With harmonic transition-state theory on r2SCAN+rVV10//rev-vdW-DF2, we obtain for the reaction Pt(CH3)2(CO)* → Pt(CH3)2* + CO* on Si-terminated PtSi(011) (axes b < a < c) (remark: the same calculation in rev-vdW-DF2 missed its lab check on barriers) a log10 of the forward rate constant in s⁻¹ (200 °C) of 9.0, a log10 of the forward rate constant in s⁻¹ (300 °C) of 9.6 and a log10 of the forward rate constant in s⁻¹ (400 °C) of 10.1.
With optB88-vdW//rev-vdW-DF2, we obtain for an adlayer of TaCp on N-terminated ε-TaN(10-11) (simulation cell of 1.96 nm² in the surface plane) (remark: not checked against measurements; a forced packing, past saturation) a mean formation energy per adsorbate (4.6 per nm², against Ta(s), CH4(g) and H2(g)) of 4.55 eV and a mean formation energy per adsorbate (5.1 per nm², against Ta(s), CH4(g) and H2(g)) of 4.97 eV.
Calculations on Ta at the Σ3 (112)[1-10] coherent twin boundary in bcc Mo (1.37 at/nm² of solute) with r2SCAN (remark: this method missed its lab check; the solute's site lies off the boundary plane) yield a segregation energy from its most stable site in bulk Mo (negative if bound) (most stable site) of 0.03 eV.
Calculations on O-deficient, Ba-doped monoclinic HfO2 (P21/c), 3.12% of cation sites holding Ba and 1.56% of O sites empty for charge neutrality (epitaxial constraint: polar phase (111), biaxial strain +3%, orientation of lowest energy for this phase, 1 SQS, Hf31BaO63) with LDA (remark: not checked against measurements) yield a shortest edge of the pseudocubic cell of 4.923 Å, a middle edge of the pseudocubic cell of 5.095 Å and a longest edge of the pseudocubic cell of 5.291 Å.
With PBEsol (partly with r2SCAN force constants) + T-matrix and Boltzmann transport, we obtain for Er on Si's site in 4H-SiC [P63mc] (4H polytype, quasi-cubic (k) Si site, charge -1, no free-carrier scattering, 1e20 defects/cm³, averaged over directions) (remark: the same calculation in r2SCAN missed its lab check on dopants that give free carriers; the defect's scattering is probably a little low; from a small supercell, whose images affect the defect strongly) a lattice thermal conductivity at 300 K (with only the defect's force-constant change) of 195 W/(m K).
With PBEsol, we obtain for a rocksalt-structured MgO/CaO superlattice with (110) interfaces (1/1 cation-plane stacking, stress-free, P4/mmm, pseudocubic a ≤ b) (remark: not checked against measurements) a lattice constant a of 4.542 Å, a lattice constant b of 4.542 Å, a lattice constant c of 4.536 Å and a volume per formula unit of 23.40 Å³.
Calculations on the gas-phase dissociation TiF3(OH) → TiF3 + OH with CCSD(T)//ωB97X-D3(BJ) (remark: not checked against measurements) yield a bond dissociation energy at 0 K of 4.66 eV.
Calculations on a chromium interstitial defect in tungstenite (WS2) [No. 194] with DD-RSH-CAM (remark: a lower state may be missing; a less sure level; this method missed its lab check on levels) yield a zero phonon line (electron capture at charge +2) of 1.29 eV, a relaxation energy (electron capture at charge +2) of 0.07 eV, an emission peak if radiative (electron capture at charge +2) of 1.22 eV and an emission width at 300 K (electron capture at charge +2) of 0.14 eV.
With r2SCAN ΔSCF on r2SCAN+rVV10 geometries, we obtain for a surface Hf atom (bonded to 6 O, and to N of the adsorbate; 1.7 Å below the adsorbate-free surface's top heavy atom) beside the adsorbed product of the step O-H* + O-Hf(NEtMe)3* → (O)2Hf(NEtMe)2* + HNEtMe (earlier: Hf(NEtMe)4 binds at O-H and loses NEtMe as HNEtMe) on hydroxylated m-HfO2(-111) with terminal and bridging OH coverages of 2.3 and 2.3 nm⁻² (0.76 nm⁻² coverage) (remark: its lab check passed, but had no case like this; the product may have lower forms; less sure for a transition metal in a compound) a core-level Hf 4f7/2 binding-energy shift (relative to the substrate's own line) of 0.01 eV, an initial-state part of the Hf 4f7/2 shift (relative to the substrate's own line) of 0.05 eV and a final-state (screening) part of the Hf 4f7/2 shift (relative to the substrate's own line) of -0.04 eV.
With HSE06 ΔSCF on r2SCAN geometries, we obtain for InGaZnO4 in a low-density amorphous state at 5.24 g/cm³ (pristine structure) (remark: such values missed their lab check; a learned potential made the glass) a change in the mean binding-energy difference O 1s less In 3d (relative to crystalline In2O3, highest of 8 quenched samples) of 0.28 eV, a scatter (1σ) of the change in the mean binding-energy difference O 1s less In 3d (over 8 quenched samples) of 0.11 eV, a change in the mean binding-energy difference O 1s less Zn 2p (relative to crystalline ZnO, mean over 8 quenched samples) of -0.28 eV, a change in the mean binding-energy difference O 1s less Zn 2p (relative to crystalline ZnO, lowest of 8 quenched samples) of -0.40 eV, a change in the mean binding-energy difference O 1s less Zn 2p (relative to crystalline ZnO, highest of 8 quenched samples) of -0.10 eV and a scatter (1σ) of the change in the mean binding-energy difference O 1s less Zn 2p (over 8 quenched samples) of 0.1 eV.
With r2SCAN+rVV10//rev-vdW-DF2, we obtain for the surface reaction BN(ads) → B(ads) + N(ads) on Al/Rh-terminated RhAl(110) (remark: the same calculation in rev-vdW-DF2 missed its lab check) an activation barrier from the adsorbed reactant of 1.90 eV.
With r2SCAN, we obtain for a threefold-coordinated C atom on a top-layer Si site (three C neighbors, one dangling bond) near the polar 4H-SiC/SiO2 interface in model 4 (0.9 Å into the 4H-SiC from interface 1, the Si face, (0001), of 4H-SiC against SiO2, total charge 0, reaction: C• + H2 → C-H + H) (remark: one path at one site in one model; the same calculation in HSE06 missed its lab check) an energy of the initial state relative to the neutral dangling bond alone and H2 in the gas of 0.11 eV, an energy of the transition state relative to the neutral dangling bond alone and H2 in the gas of 0.68 eV, an energy of the final state relative to the neutral dangling bond alone and H2 in the gas of 0.57 eV and a reaction energy from separated reactants to separated products of 0.61 eV.
With PW6B95-D3(BJ)//ωB97X-D3(BJ), we obtain for the gas-phase reaction CH3CH2OH + Si(OCH3)(OSiH3)3 → CH3OH + Si(OSiH3)3(OCH2CH3) (second reactant: a molecular model of a methoxy group; surface modeled: silica) (remark: not checked against measurements) an activation enthalpy at 298 K (from separated reactants, singlet path) of 65.5 kJ/mol.
Calculations on O⁻ formation from gaseous AsO(OH)2 by electron-induced ion-pair dissociation, leaving As(OH)2⁺ with r2SCAN-D4//ωB97X-D3(BJ) (remark: not checked against measurements) yield a thermochemical threshold energy at 0 K of 9.87 eV.
Calculations on the product complex of the gas-phase reaction Al(CH3CH(CH3)O)(CH3)2 + SiH(NH2)3 → AlH(CH3CH(CH3)O)(CH3) + Si(CH3)(NH2)3 (singlet; second reactant: a molecular model of a hydride on nitride; surface modeled: silicon nitride) with ωB97X-D3(BJ) yield a Si-C distance (bond that the reaction forms) of 1.85 Å and a Si-C Mayer bond order (bond that the reaction forms) of 1.18.
With r2SCAN+rVV10, we obtain for the band of the O-H stretch of hydrogen-bonded OH bonded to two Al (the lower in wavenumber of 2 such; one mode per cell) at the reacting site after the step O-H* + MoCl5 → O-MoCl4* + HCl on hydroxylated α-Al2O3(0001), with 15.3 bridging OH per nm² (1.4 nm² cell) (remark: the product may have lower forms) a mean length of the stretching bonds of 0.973 Å, a Cartesian force constant between the bond's two atoms (along the bond) of 43.5 eV/Å² and a hydrogen-bond length from H to O of 2.03 Å.